Task: estimate the r2SCAN result for La2MnZnAs2S2 (space group P-4m2, tetragonal) (+1% biaxial strain in the (100) plane, other dimensions held).
Answer: total magnetic moment per atom 0.00 Bohr magnetons per atom

Q: What does r2SCAN give for TiCo5Al4 (space group P4/mmm) (remark: doubtful)?
A: The electronic density of states near the Fermi level (within about 0.2 eV) is 0.379 states/eV per atom, the spin polarization ratio near the Fermi energy is 45.75 % and the largest local spin magnetic moment μ_spin is 0.647 Bohr magnetons.

Task: estimate the PBEsol+DMFT result for VMo2S4 (space group C2/m, monoclinic).
Answer: max. long-lived d moment (PM state) 2.565 Bohr magnetons and instantaneous d-shell moment (maximum over sites) 2.840 Bohr magnetons

Q: What does HSE06 give for Ge4SeTe3 (space group Pmc2_1, orthorhombic)?
A: The calculated band-gap energy is 0.69 eV.